r2SCAN+U run on monoclinic ZnNi₂ZrO₅ [P2₁/c, No. 14] (remark: the magnetic order is undecided) finished: magnetisation = 0.24 T, lead of parallel spins over the best other order = -51 meV per magnetic atom
r2SCAN run on rhombohedral In₃SnO₆ [R-3, No. 148] finished: formation energy = -1.70 eV per atom
r2SCAN run on ZrTiMn4 [R3m] finished: formation energy = -0.12 eV per atom
r2SCAN+rVV10 run on monoclinic AgGeSiTe₄ [C2/m, No. 12] finished: magnetic moment = 0.00 μB per atom
r2SCAN run on orthorhombic CaTiRhAgBi₃ [Pmm2, No. 25] finished: formation energy = -0.48 eV per atom
r2SCAN run on orthorhombic V₂RuSi₆ [Fddd, No. 70] finished: bulk modulus = 200 GPa
r2SCAN run on trigonal Cr₂TiCN₂ [P-3m1, No. 164] finished: theoretical least direct gap = 0.49 eV
r2SCAN+rVV10 run on niccolite (NiAs) finished: formation energy = -0.31 eV per atom; vs measured: formation enthalpy -72 kJ/mol (hexagonal, 298 K)
r2SCAN run on hexagonal CrIrGa [P-62m, No. 189] finished: largest atomic moment = 3.14 μB, magnetisation = 0.00 T, size of the spin polarisation at Fermi level = 0.00 %, lead of parallel spins over the best other order = -401 meV per magnetic atom
r2SCAN+rVV10 run on monoclinic ZrWMoO₇ [P2₁, No. 4] finished: formation energy = -2.69 eV per atom
HSE06 run on Fe3ReO8 [P1] finished: formation energy = -1.56 eV per atom
LAK run on cubic RbNa₂P [Fm-3m, No. 225] finished: volume = 24.1 Å³ per atom
r2SCAN+U run on monoclinic LaNiInRuO₆ [Pc, No. 7] finished: largest atomic moment = 1.66 μB, magnetisation = 0.00 T, lead of parallel spins over the best other order = -26 meV per magnetic atom
r2SCAN run on tetragonal Sr₇Tc₈O₂₄ [P-4m2, No. 115] finished: bulk modulus = 187 GPa
r2SCAN run on hexagonal Y₂Mo₃N₆ [P-62m, No. 189] finished: volume = 11.8 Å³ per atom
r2SCAN run on orthorhombic Cs₄Sb₂IBrCl₁₀ [Cmmm, No. 65], (102) slab finished: surface energy = 0.13 J/m²
r2SCAN+U run on CuScGaO4 [R3m] finished: volume = 11.2 Å³ per atom
r2SCAN run on cubic Ta₂Ir₆C [Fm-3m, No. 225] finished: density = 20.01 g/cm³, energy above competing phases = 377 meV/atom, cohesive energy = 7.65 eV/atom, states at Fermi level = 0.49 per eV per atom
r2SCAN+U run on BaLaMnF7 [P21/c] finished: volume = 14.6 Å³ per atom
HSE06 run on tetragonal MgIn₂GeN₄ [I-42m, No. 121] finished: theoretical least direct gap = 1.95 eV
r2SCAN run on trigonal ZnMnO₂ [P3m1, No. 156], (11-20) slab finished: surface energy = 1.08 J/m²
r2SCAN run on triclinic Ca₂LaYMg₂Ta₂O₁₂ [P1, No. 1] finished: shear modulus = 84 GPa, Young's modulus = 214 GPa
r2SCAN run on orthorhombic RuAl₂Si [Pmma, No. 51] finished: formation energy = -0.42 eV per atom
r2SCAN run on cubic CuF [Fm-3m, No. 225] (remark: the magnetic order is undecided) finished: largest atomic moment = 0.06 μB, magnetisation = 0.03 T, size of the spin polarisation at Fermi level = 85 %, lead of parallel spins over the best other order = 1.4 meV per magnetic atom
r2SCAN run on triclinic Cd₅Mn₂Fe₈Ga₆S₂₈ [P1, No. 1] finished: volume = 22.4 Å³ per atom
r2SCAN run on monoclinic Mg₃ZrO₅ [C2/m, No. 12] finished: magnetic moment = 0.00 μB per atom
r2SCAN run on triclinic Zn₃Fe₄S₉ [P1, No. 1] finished: largest atomic moment = 3.43 μB, magnetisation = 0.00 T, lead of parallel spins over the best other order = -552 meV per magnetic atom
r2SCAN run on pyrite IrO₂ finished: shear modulus = 158.8 GPa, Young's modulus = 409 GPa
r2SCAN run on Al3TiN4 [P-43m] finished: largest atomic moment = 0.41 μB, magnetisation = 0.11 T, size of the spin polarisation at Fermi level = 76 %, lead of parallel spins over the best other order = 10 meV per magnetic atom
HSEsol run on hexagonal RbTaS₃ [P6₃mc, No. 186] finished: volume = 25.9 Å³ per atom
HSE06 run on CaCu3HfTc3O12 [R-3] finished: volume = 10.8 Å³ per atom
r2SCAN run on orthorhombic MnAl₃Ge [Pmm2, No. 25] finished: formation energy = -0.07 eV per atom